First-principles data

DFT (r2SCAN) predicts that the (100) surface plane of GaAl<sub>2</sub>PSb<sub>2</sub> (space group Imm2) (6.3 Å thick) has a calculated energy gap of 0.49 eV.

hybrid DFT (HSE06) predicts that the (010) surface plane of BaTeI (space group Immm) (13.0 Å thick) has a calculated energy gap of 2.23 eV.

hybrid DFT (HSE06) predicts that the (010) surface plane of barium indium tantalum oxide BaInTaO<sub>5</sub> (space group C2/c) (9.7 Å thick) has a calculated energy gap of 2.41 eV.

hybrid DFT (HSE06) gives a (010)-cut slab of indium germanide In<sub>5</sub>Ge (approximately 8 Å thick, with Ga on the outermost In sites) a calculated energy gap of 0.00 eV.

vdW-DF2 gives a (110)-cut slab of intermetallic Ta<sub>5</sub>W<sub>4</sub>Ru (approximately 9 Å thick, with Cu on the outermost Ru sites) a calculated energy gap of 0.00 eV.

MS-PBEl predicts that the sodium gold carbide NaAuC<sub>2</sub> (space group P4/mmm) has a calculated energy gap of 1.43 eV.

hybrid DFT (HSE06) predicts that intermetallic NbVMo<sub>2</sub> (space group Fm-3m) has a calculated energy gap of 0.00 eV.

DFT (r2SCAN) predicts that the (010) surface plane of intermetallic Mn<sub>2</sub>Pt<sub>6</sub>Ni (space group Fmmm) (11.3 Å thick) (remark: not the ground state) has a calculated energy gap of 0.00 eV.

hybrid DFT (HSE06) gives the (100) surface plane of calcium rhodium antimonide Ca<sub>2</sub>Rh<sub>2</sub>Sb (space group C2/c) (19.2 Å thick) a calculated energy gap of 0.00 eV.

DFT (r2SCAN) gives a (001)-cut slab of intermetallic MgZr (around 10 Å thick, {100} surface in the parent cubic setting) a calculated energy gap of 0.00 eV.

hybrid DFT (HSE06) gives Mn4Si3Ge (space group R3) a calculated energy gap of 0.00 eV.

hybrid DFT (HSE06) gives intermetallic ZrTa<sub>5</sub>Nb<sub>4</sub> (space group P4/mmm) a calculated energy gap of 0.00 eV.

HISS predicts that intermetallic RhAg<sub>3</sub>Zn<sub>4</sub> (space group P4/mmm) has a calculated energy gap of 0.00 eV.

HSE12s predicts that ZrCu2Sn (space group P63/mmc) has a calculated energy gap of 0.00 eV.

hybrid DFT (HSE06) predicts that the (100) surface plane of gold zinc germanide Au<sub>4</sub>ZnGe (space group Fddd) (9.4 Å thick) has a calculated energy gap of 0.00 eV.

DFT (r2SCAN) gives the (001) surface plane of intermetallic Nb<sub>2</sub>WMo<sub>8</sub> (space group C2/m) (20.4 Å thick) a calculated energy gap of 0.00 eV.